First-principles data

Crystal	Case	Functional	Remark	Fermi contact hyperfine constant of ⁷⁵As [MHz]	⁷⁵As anisotropic hyperfine constant b (A∥ = a + 2b) [MHz]
cubic gallium arsenide	complex formed by a vacancy on the Ga sublattice and a Se dopant on an As site, charge 0, spin 1, about Cs symmetry, nucleus: As with 4 Ga at 2.45 to 2.47 Å, 4.08 Å from the atom with the most spin, mean of 2 alike	HSE06	the ground state is unsure; the isotropic part lacks core polarization; in a test radical the isotropic part was over 25% off the all-electron value	8.59	9.13